Simulation summary

rev-vdW-DF2//r2SCAN+rVV10 predicts that the reaction Ru(EtCp)2 → C14H17Ru* + H* (by C-H scission; Ru(EtCp)2 = bis(ethylcyclopentadienyl)ruthenium) at a full inhibitor layer of trimethylamine (bound by NMe3 → C3H8N* + ½ H2; 3.2 per nm²) on clean (0001) facet of Ru (1.57 nm² supercell) (remark: not checked against measurements) has a reaction energy (from the separated reactants to the adsorbed products) of -0.05 eV.